Calculated properties

DFT (PBEsol) predicts that the band of the antisymmetric Al-C stretch of CH3 bonded to two Al (mixed with the symmetric Al-C stretch of CH3 bonded to Al; one mode per cell) at the reacting site after the step O-SiMe3* + Al2Me6 → O-Al2Me5* + SiMe4 (earlier: SiMe3(NMe2) binds at O-H and loses NMe2 as HNMe2) on (101) surface of α-cristobalite SiO2 with 4.9 Q³ silanols/nm² (1.6 nm² cell) (remark: such values missed their lab check in r2SCAN+rVV10; the product may have lower forms) has a harmonic wavenumber of 518 cm-1.